First-principles data

low-density amorphous InGaZnO₄ (5.24 g/cm³), O atom (bonded to 1 In and 2 Zn; to 1 In, 1 Ga and 2 Zn without the defect; 2.93 Å from the defect) at interstitial H (charge -1; as H on metal; nearest metals Ga at 1.5 Å, Zn at 2.7 Å, Ga at 2.8 Å, Ga at 3.0 Å and In at 3.0 Å)
functional: r²SCAN
remark: not checked against measurements; a learned potential made the glass; usually not the lowest form at this charge; without the cell's charged background, about 0.2 eV higher per unit of positive charge; with the core hole its sign may differ
O 1s BE shift (initial state only) vs. mean O BE of the defect-free film: -0.36 eV
initial-state O 1s core-level shift (CLS) from the same atom's binding energy in the pristine structure: -0.09 eV

a-InGaZnO (In:Ga:Zn = 2:2:1), O atom (bonded to 3 In and 1 Ga; 2.99 Å from the defect) at interstitial H (charge +1; as a hydroxyl; nearest metals Ga at 2.3 Å, Ga at 2.5 Å, Ga at 2.5 Å, In at 2.6 Å and Zn at 3.0 Å)
functional: r²SCAN
remark: not checked against measurements; a learned potential made the glass; without the cell's charged background, about 0.2 eV higher per unit of positive charge; with the core hole its sign may differ
O 1s BE shift (initial state only) vs. mean O BE of the defect-free film: 0.15 eV
initial-state O 1s core-level shift (CLS) from the same atom's binding energy in the pristine structure: 0.10 eV

amorphous In-Ga-Zn oxide (In:Ga:Zn = 2:1:1), O atom (bonded to 1 In, 1 Ga and 1 Zn; to 2 In, 1 Ga and 1 Zn without the defect; 3.42 Å from the defect) at an O vacancy holding one H (charge -1; as H on metal; the missing O was bonded to 1 In, 1 Ga and 1 Zn; nearest metals In at 2.2 Å, In at 2.6 Å, Ga at 3.3 Å, Zn at 3.6 Å and Ga at 3.8 Å)
functional: r²SCAN
remark: not checked against measurements; a learned potential made the glass; it may ionize in a larger cell; metals trap two of the electrons, and in HSE06 such forms are almost never as stable as charge +1; includes a lasting rearrangement of the glass; without the cell's charged background, about 0.2 eV higher per unit of positive charge; with the core hole its sign may differ
O 1s BE shift (initial state only) vs. mean O BE of the defect-free film: -0.77 eV
initial-state O 1s core-level shift (CLS) from the same atom's binding energy in the pristine structure: -0.54 eV

a-InGaZnO (In:Ga:Zn = 2:3:1), O atom (bonded to 1 In, 1 Ga and 2 Zn; 3.18 Å from the defect) at an O vacancy (charge 0; the missing O was bonded to 1 In, 1 Ga and 1 Zn; nearest metals Ga at 1.4 Å, Zn at 2.0 Å, In at 2.0 Å, In at 3.3 Å and Zn at 3.4 Å)
functional: r²SCAN
remark: not checked against measurements; a learned potential made the glass; with the core hole its sign may differ
O 1s BE shift (initial state only) vs. mean O BE of the defect-free film: 0.12 eV
initial-state O 1s core-level shift (CLS) from the same atom's binding energy in the pristine structure: -0.04 eV

amorphous In-Ga-Zn oxide (In:Ga:Zn = 1:1:4), O atom (bonded to 2 Ga and 1 Zn; 3.05 Å from the defect) at interstitial H (charge +1; as a hydroxyl; nearest metals Zn at 2.3 Å, Ga at 2.4 Å, Ga at 2.7 Å, Zn at 2.8 Å and Zn at 3.2 Å)
functional: r²SCAN
remark: not checked against measurements; a learned potential made the glass; includes a lasting rearrangement of the glass; without the cell's charged background, about 0.2 eV higher per unit of positive charge; with the core hole its sign may differ
O 1s BE shift (initial state only) vs. mean O BE of the defect-free film: 0.12 eV
initial-state O 1s core-level shift (CLS) from the same atom's binding energy in the pristine structure: 0.10 eV

amorphous Ga₂O₃ (a-Ga₂O₃), O atom (bonded to 3 Ga; 2.75 Å from the defect) at an O vacancy (charge +2; the missing O was bonded to 3 Ga; nearest metals Ga at 2.1 Å, Ga at 2.1 Å, Ga at 2.3 Å, Ga at 2.7 Å and Ga at 3.1 Å)
functional: r²SCAN
remark: not checked against measurements; a learned potential made the glass; without the cell's charged background, about 0.2 eV higher per unit of positive charge; with the core hole its sign may differ
O 1s BE shift (initial state only) vs. mean O BE of the defect-free film: 0.20 eV
initial-state O 1s core-level shift (CLS) from the same atom's binding energy in the pristine structure: 0.48 eV

a-InGaZnO (In:Ga:Zn = 3:1:1), O atom (bonded to 2 In and 1 Ga; to 3 In and 1 Ga without the defect; 3.34 Å from the defect) at an O vacancy holding one H (charge -1; as H on metal; the missing O was bonded to 2 In and 1 Ga; nearest metals Ga at 1.9 Å, In at 2.2 Å, In at 2.5 Å, In at 3.5 Å and In at 3.7 Å)
functional: r²SCAN
remark: not checked against measurements; a learned potential made the glass; it may ionize in a larger cell; metals trap two of the electrons, and in HSE06 such forms are almost never as stable as charge +1; without the cell's charged background, about 0.2 eV higher per unit of positive charge; with the core hole its sign may differ
O 1s BE shift (initial state only) vs. mean O BE of the defect-free film: 0.32 eV
initial-state O 1s core-level shift (CLS) from the same atom's binding energy in the pristine structure: -0.54 eV

amorphous In-Ga oxide (In:Ga = 1:1), O atom (of a hydroxyl; neighbours Ga at 1.92 Å (which has 5 O), In at 2.21 Å (6 O), In at 2.52 Å (6 O); H at 0.969 Å; 0.97 Å from the defect) at interstitial H (charge +1; as a hydroxyl; nearest metals Ga at 2.4 Å, In at 2.6 Å, Ga at 2.9 Å, In at 3.0 Å and In at 3.2 Å)
functional: r²SCAN
remark: not checked against measurements; a learned potential made the glass; without the cell's charged background, about 0.2 eV higher per unit of positive charge; with the core hole its sign may differ
O 1s BE shift (initial state only) vs. mean O BE of the defect-free film: 1.31 eV
initial-state O 1s core-level shift (CLS) from the same atom's binding energy in the pristine structure: 1.87 eV

a-InGaZnO (In:Ga:Zn = 1:1:2), O atom (bonded to 2 In and 1 Zn; 3.61 Å from the defect) at interstitial H (charge -1; as a hydroxyl; nearest metals Zn at 2.3 Å, Zn at 2.4 Å, In at 2.5 Å, Ga at 2.6 Å and Ga at 2.8 Å)
functional: r²SCAN
remark: not checked against measurements; a learned potential made the glass; it may ionize in a larger cell; metals trap two of the electrons, and in HSE06 such forms are almost never as stable as charge +1; without the cell's charged background, about 0.2 eV higher per unit of positive charge; with the core hole its sign may differ
O 1s BE shift (initial state only) vs. mean O BE of the defect-free film: -0.21 eV
initial-state O 1s core-level shift (CLS) from the same atom's binding energy in the pristine structure: -0.27 eV

a-InGaZnO (In:Ga:Zn = 3:1:2), O atom (bonded to 1 In and 2 Zn; 2.31 Å from the defect) at interstitial H (charge -1; as a hydroxyl; nearest metals Zn at 2.4 Å, Zn at 2.4 Å, Zn at 2.6 Å, In at 2.6 Å and In at 2.7 Å)
functional: r²SCAN
remark: not checked against measurements; a learned potential made the glass; it may ionize in a larger cell; metals trap two of the electrons, and in HSE06 such forms are almost never as stable as charge +1; without the cell's charged background, about 0.2 eV higher per unit of positive charge; with the core hole its sign may differ
O 1s BE shift (initial state only) vs. mean O BE of the defect-free film: -0.32 eV
initial-state O 1s core-level shift (CLS) from the same atom's binding energy in the pristine structure: -0.17 eV

a-InGaZnO (In:Ga:Zn = 4:2:3), O atom (bonded to 2 In and 1 Ga; 3.39 Å from the defect) at an O vacancy holding two H (charge +2; as one H on metal and a hydroxyl; the missing O was bonded to 3 In; nearest metals In at 2.1 Å, In at 2.5 Å, Zn at 2.8 Å, In at 2.9 Å and Zn at 3.4 Å)
functional: r²SCAN
remark: not checked against measurements; a learned potential made the glass; without the cell's charged background, about 0.2 eV higher per unit of positive charge; with the core hole its sign may differ
O 1s BE shift (initial state only) vs. mean O BE of the defect-free film: 0.22 eV
initial-state O 1s core-level shift (CLS) from the same atom's binding energy in the pristine structure: 0.10 eV

a-InGaZnO (In:Ga:Zn = 2:1:3), O atom (bonded to 1 Ga and 3 Zn; 3.75 Å from the defect) at interstitial H (charge -1; as H on metal; nearest metals Ga at 1.6 Å, Ga at 2.0 Å, Zn at 2.6 Å, Zn at 3.1 Å and In at 3.3 Å)
functional: r²SCAN
remark: not checked against measurements; a learned potential made the glass; usually not the lowest form at this charge; without the cell's charged background, about 0.2 eV higher per unit of positive charge; with the core hole its sign may differ
O 1s BE shift (initial state only) vs. mean O BE of the defect-free film: 0.10 eV
initial-state O 1s core-level shift (CLS) from the same atom's binding energy in the pristine structure: -0.07 eV

a-InZnO (In:Zn = 1:5), O atom (bonded to 4 Zn; 2.79 Å from the defect) at an O vacancy holding one H (charge -1; as H on metal; the missing O was bonded to 4 Zn; nearest metals Zn at 1.8 Å, Zn at 1.9 Å, Zn at 2.2 Å, Zn at 2.8 Å and Zn at 3.4 Å)
functional: r²SCAN
remark: not checked against measurements; a learned potential made the glass; it may ionize in a larger cell; metals trap two of the electrons, and in HSE06 such forms are almost never as stable as charge +1; without the cell's charged background, about 0.2 eV higher per unit of positive charge; with the core hole its sign may differ
O 1s BE shift (initial state only) vs. mean O BE of the defect-free film: 0.32 eV
initial-state O 1s core-level shift (CLS) from the same atom's binding energy in the pristine structure: 0.20 eV

amorphous In-Ga-Zn oxide (In:Ga:Zn = 1:2:1), O atom (bonded to 1 In and 2 Ga; 2.72 Å from the defect) at an O vacancy holding one H (charge +1; as H on metal; the missing O was bonded to 1 In and 2 Ga; nearest metals Ga at 1.9 Å, In at 2.0 Å, Ga at 2.9 Å, In at 3.1 Å and Zn at 3.3 Å)
functional: r²SCAN
remark: not checked against measurements; a learned potential made the glass; includes a lasting rearrangement of the glass; without the cell's charged background, about 0.2 eV higher per unit of positive charge; with the core hole its sign may differ
O 1s BE shift (initial state only) vs. mean O BE of the defect-free film: 0.37 eV
initial-state O 1s core-level shift (CLS) from the same atom's binding energy in the pristine structure: 0.01 eV

a-InZnO (In:Zn = 1:1), O atom (bonded to 3 In and 1 Zn; 3.34 Å from the defect) at an O vacancy holding one H (charge +1; as H on metal; the missing O was bonded to 1 In and 3 Zn; nearest metals Zn at 1.7 Å, In at 2.2 Å, Zn at 2.4 Å, Zn at 2.5 Å and In at 3.3 Å)
functional: r²SCAN
remark: not checked against measurements; a learned potential made the glass; without the cell's charged background, about 0.2 eV higher per unit of positive charge; with the core hole its sign may differ
O 1s BE shift (initial state only) vs. mean O BE of the defect-free film: 0.31 eV
initial-state O 1s core-level shift (CLS) from the same atom's binding energy in the pristine structure: -0.01 eV

a-InGaZnO (In:Ga:Zn = 5:1:3), O atom (bonded to 2 In and 2 Zn; 2.90 Å from the defect) at interstitial H (charge -1; as a hydroxyl; nearest metals Zn at 2.4 Å, In at 2.6 Å, Zn at 2.6 Å, In at 2.7 Å and Zn at 2.9 Å)
functional: r²SCAN
remark: not checked against measurements; a learned potential made the glass; it may ionize in a larger cell; metals trap two of the electrons, and in HSE06 such forms are almost never as stable as charge +1; includes a lasting rearrangement of the glass; without the cell's charged background, about 0.2 eV higher per unit of positive charge; with the core hole its sign may differ
O 1s BE shift (initial state only) vs. mean O BE of the defect-free film: 0.17 eV
initial-state O 1s core-level shift (CLS) from the same atom's binding energy in the pristine structure: 0.36 eV